{"compound": "CuAg2NaCl6", "space_group": "P1", "method": "DFT-r2SCAN", "electron effective mass at 9° from [11−1] [m_e]": 1.1, "electron effective mass at 6° from [1−11] [m_e]": 7.7, "electron effective mass at 22° from [011] [m_e]": 14}
{"compound": "β-Li3N", "space_group": "P6_3/mmc", "method": "DFT-r2SCAN", "in-plane electron effective mass m*ab [m_e]": 0.44, "electron effective mass along the c axis [m_e]": 0.28}
{"compound": "V2MgO4", "space_group": "Pbcm", "method": "r2SCAN+U", "electron effective mass along the c axis [m_e]": 4.1, "electron effective mass along the a axis [m_e]": 7.6, "conduction-band effective mass along b [m_e]": 11}
{"compound": "Ta2LiSbO8", "space_group": "Cmmm", "method": "DFT-r2SCAN", "electron effective mass along the c axis [m_e]": 0.59, "electron effective mass along the a axis [m_e]": 1.2, "conduction-band effective mass along b [m_e]": 1.6}
{"compound": "UBe2Ba2O6", "space_group": "R-3m", "method": "r2SCAN+U", "in-plane electron effective mass m*ab [m_e]": 3.0, "electron effective mass along the c axis [m_e]": 4.3}
{"compound": "Ca3SbN", "space_group": "P6_3/mmc", "method": "DFT-r2SCAN", "in-plane electron effective mass m*ab [m_e]": 0.67, "electron effective mass along the c axis [m_e]": 0.31}
{"compound": "K2O2", "space_group": "Cmce", "method": "DFT-r2SCAN", "electron effective mass along the a axis [m_e]": 0.75, "conduction-band effective mass along b [m_e]": 1.2, "electron effective mass along the c axis [m_e]": 1.9}
{"compound": "NiCu2F9", "space_group": "C2", "method": "r2SCAN+U", "electron effective mass along the a axis [m_e]": 7.2, "conduction-band effective mass along b [m_e]": 7.3}
{"compound": "Sr3OS2", "space_group": "P-3m1", "method": "DFT-r2SCAN", "in-plane electron effective mass m*ab [m_e]": 0.45, "electron effective mass along the c axis [m_e]": 0.48}
{"compound": "Bi4Ca3Ba2", "space_group": "P2_1/c", "method": "r2SCAN+rVV10", "effective electron mass at 7° to the a* axis [m_e]": 0.59, "me* (7° from [001]) [m_e]": 1.1, "conduction-band effective mass along b [m_e]": 1.4}
{"compound": "C15H16N2O5S", "space_group": "P-1", "method": "r2SCAN+rVV10", "electron effective mass at 3° from [101] [m_e]": 7.8}
{"compound": "Na3BiSc2Se6", "space_group": "C2/m", "method": "DFT-r2SCAN", "effective mass of electrons in the [101] direction [m_e]": 1.1, "conduction-band effective mass along b [m_e]": 1.6, "electron effective mass at 3° from [10−1] [m_e]": 2.0}
{"compound": "C6H5O7PSSn2", "space_group": "P-1", "method": "r2SCAN+rVV10", "electron effective mass at 6° from [1−10] [m_e]": 2.2, "electron effective mass at 16° from [10−1] [m_e]": 2.9}
{"compound": "C8H8O3", "space_group": "Cc", "method": "r2SCAN+rVV10", "conduction-band effective mass along b [m_e]": 2.7, "electron effective mass at 18° from [10−1] [m_e]": 7.0, "electron effective mass at 34° from [101] [m_e]": 7.4}
{"compound": "RbAcSnS4", "space_group": "P21/m", "method": "r2SCAN+rVV10", "conduction-band effective mass along b [m_e]": 0.46, "electron m* at 9° relative to the a axis [m_e]": 0.82, "me* (9° from c*) [m_e]": 2.2}
{"compound": "FeK6F12", "space_group": "R-3", "method": "r2SCAN+U", "in-plane electron effective mass m*ab [m_e]": 13, "electron effective mass along the c axis [m_e]": 9.4}